DFT results

OFR2 run on CaTl2I4 (#12), external pressure of 1 GPa finished: calculated E_gap = 2.9 eV
HSE06 hybrid DFT run on TiCuAl3 (#156) finished: average volume per atom = 17 Å³ per atom
HSE03 run on TaTiNb4Si4 (#83), (001) in-plane biaxial strain of +1% finished: average volume per atom = 16 Å³ per atom
HSE06 hybrid DFT run on Hf2CrN (#164) finished: magnetic moment = 0.0 Bohr magnetons per atom
PET-MAD-S 1.6 (machine-learned potential) run on TiSi4C5 (#82) finished: average volume per atom = 11 Å³ per atom
N12 run on MgLaPt2P2 (P-3m1) finished: average volume per atom = 18 Å³ per atom
HSE06 hybrid DFT run on Ra4SrO5 (#87) (remark: doubtful) finished: average electron effective mass = 0.51 m0
r2SCAN meta-GGA run on HfAuZn2 (#216) finished: density = 12.64 g/cm³, average nearest-neighbor distance ⟨dNN⟩ = 2.785 angstrom, lattice constant a = 6.432 angstrom, Au-site bond length averaged over the 8 nearest neighbours = 2.785 angstrom